Simulation summary

| Crystal | Symmetry | System | Functional | Result |
|---|---|---|---|---|
| monoclinic Ta10PdPt | C2/m | - | rSCAN | density of electronic states g(E) within roughly 0.4 eV on either side of the Fermi level 0.829 states/eV per atom |
| monoclinic SnBrI3 | P21 | P = 4 GPa | rVV10 | d_max from Br to its first coordination shell 2.506 Å; volumetric change -18.81 % |
| Cu4S3O | I-42m | at 5 GPa | r²SCAN | density of electronic states g(E) within roughly 0.2 eV on either side of the Fermi level 0.410 states/eV per atom |
| BaAgAuSiSe4 | C2 | - | r²SCAN | m_h* (harmonic average over directions) 0.377 m0; mixing energy relative to BaAu2SiSe4 and BaAg2SiSe4 in the I222 structure 1.858 meV per atom |